Calculated properties

optB88-vdW gives MoTaN2 [P-3m1, No. 164] a computed band gap of 0.00 eV.